| Compound | Space group | Case | Theory | Remark | Result |
|---|---|---|---|---|---|
| YbMgSn | P31m | neutral Sn vacancy (next to 3 Mg and 6 Yb), 27-atom cell | DFT (r2SCAN) | - | calculated E_gap (HOMO-LUMO) 0.000 eV |
| WO3 | P-421m | Au substituting for W, 1 in 8 | DFT (r2SCAN) | - | calculated E_gap (HOMO-LUMO) 0.000 eV |
| Bi3Te2S | P-3m1 | W substituting for Bi (next to 3 S), 4.17% W | hybrid DFT (HSE06) | - | calculated E_gap (HOMO-LUMO) 0.023 eV; net spin magnetic moment per cell 3 Bohr magnetons; maximum site-projected spin moment 1.652 Bohr magnetons |
| NbLiO2 | P63/mmc, no. 194 | Fe(Nb), 1 in 8 | MGGAC | - | calculated E_gap (HOMO-LUMO) 0.000 eV |
| CaF2 | P-62m | neutral H interstitial, 27-atom cell | DFT (LDA) | - | calculated E_gap (HOMO-LUMO) 1.516 eV |
| chalcopyrite ZnSiP2 | I-42d, no. 122 | Cl(P), 1 in 16 | DD-r2SCANH | - | calculated E_gap (HOMO-LUMO) 0.968 eV |
| SnGe3Si | Cm | As substituting for Ge (site 4 of 6), 1 in 18 | DFT (r2SCAN) | - | calculated E_gap (HOMO-LUMO) 0.000 eV; calculated maximum gap around the Fermi energy 0.201 eV |
| ZrSnS4 | Pmn21 | Mo substituting for Sn, 1 in 4 | SCAN+rVV10 | - | calculated E_gap (HOMO-LUMO) 0.000 eV |
| SrB2C2 | I4/mcm, no. 140 | Ga(B), 1 in 16 | optB86b-vdW | - | calculated E_gap (HOMO-LUMO) 0.085 eV |
| Al2InScN4 | P3m1, no. 156 | neutral Vac(Al) (site 3 of 4), 48-atom cell | MN15 | - | calculated E_gap (HOMO-LUMO) 2.446 eV; net spin magnetic moment per cell 3 Bohr magnetons; maximum site-projected spin moment 0.535 Bohr magnetons |
| SnAg2BeSe4 | I-42m, no. 121 | Zn(Be), 1 in 4 | WC | - | calculated E_gap (HOMO-LUMO) 0.000 eV |
| Ga3Al3PSb5 | Pmm2 | Sn substituting for Sb (site 4 of 5), 1 in 10 | DFT (LDA) | - | calculated E_gap (HOMO-LUMO) 0.000 eV |
| CaBaAs2 | P-6m2, no. 187 | Si(As), 1 in 16 | hybrid DFT (HSE06) | doubtful: the moment doesn't fit the electron count, so bands are partly filled on this k-mesh | calculated E_gap (HOMO-LUMO) 0.000 eV; net spin magnetic moment per cell 1.498 Bohr magnetons; maximum site-projected spin moment 0.197 Bohr magnetons |
| CoSr2TeO6 | P21/c, no. 14 | Cr(Co), 1 in 4 | r2SCAN+rVV10 | - | calculated E_gap (HOMO-LUMO) 0.000 eV |
| Sr6SiSn2 | P31m, no. 157 | neutral Vac(Sn), 27-atom cell | DFT (LDA) | - | calculated E_gap (HOMO-LUMO) 0.000 eV |
| In7P3As4 | R3 | Sn substituting for As (site 2 of 2), 1 in 8 | DFT (PBEsol) | - | calculated E_gap (HOMO-LUMO) 0.000 eV |
| PdSe2 | P21/c, no. 14 | Te(Se), 12.5% Te | PBEsol+SOC | - | calculated E_gap (HOMO-LUMO) 0.162 eV |
| KRbCs4Sb2 | P-6m2, no. 187 | neutral Vac(Sb) (next to 8 Cs and 3 Rb), 32-atom cell | DFT (r2SCAN) | doubtful: the moment doesn't fit the electron count, so bands are partly filled on this k-mesh | calculated E_gap (HOMO-LUMO) 0.000 eV |
| Ga4In2P3As3 | P1, no. 1 | Mg(In) (next to 2 As and 2 P), 1 in 4 | DFT (LDA) | - | calculated E_gap (HOMO-LUMO) 0.000 eV |
| Al4NP3 | Amm2, no. 38 | Zn(Al) (next to 4 P), 1 in 24 | DFT (LDA) | - | calculated E_gap (HOMO-LUMO) 0.000 eV |
| PdZrSi | Pnma, no. 62 | - | r2SCAN+D3(BJ) | - | calculated E_gap (HOMO-LUMO) 0.000 eV |
| Ga2In4P5As | Pm, no. 6 | neutral Vac(In) (site 2 of 4), 24-atom cell | hybrid DFT (HSE06) | - | calculated E_gap (HOMO-LUMO) 0.000 eV |
| chalcopyrite CuInS2 | I-42d | Ga substituting for Cu, 1 in 8 | r2SCAN+D3(BJ) | - | calculated E_gap (HOMO-LUMO) 0.000 eV |
| Cd2GeAs4 | Pnma | Bi substituting for Cd, 1 in 8 | hybrid DFT (HSE06) | - | calculated E_gap (HOMO-LUMO) 0.000 eV |
| BiAgBa | P4/nmm, no. 129 | Au(Ag), 1 in 8 | hybrid DFT (HSE06) | - | calculated E_gap (HOMO-LUMO) 0.000 eV |
| Cu3KSe2 | C2/m, no. 12 | neutral K(i), 36-atom cell | DFT (PBEsol) | - | calculated E_gap (HOMO-LUMO) 0.000 eV |
| VSrSi2O7 | P21/m, no. 11 | Al(V), 1 in 4 | hybrid DFT (HSE06) | - | calculated E_gap (HOMO-LUMO) 0.450 eV; net spin magnetic moment per cell 2 Bohr magnetons; maximum site-projected spin moment 0.773 Bohr magnetons |
| Rb2NaP | P63/mmc | neutral P vacancy, 32-atom cell | DFT (PBEsol) | doubtful: the moment doesn't fit the electron count, so bands are partly filled on this k-mesh | calculated E_gap (HOMO-LUMO) 0.000 eV |
| CoAsO4 | Pnc2, no. 30 | Ge(As), 1 in 4 | DFT (PBEsol) | - | calculated E_gap (HOMO-LUMO) 0.000 eV |
| PdF4 | - | 2D sheet | MGGAC | - | calculated E_gap (HOMO-LUMO) 0.000 eV |
| In2GaN3 | P31m | - | DFT (PBEsol) | - | calculated E_gap (HOMO-LUMO) 0.147 eV |
| Zn2Ca2As3 | P-1, no. 2 | neutral Vac(Ca) (10-fold site), 28-atom cell | DFT (PBEsol) | - | calculated E_gap (HOMO-LUMO) 0.000 eV |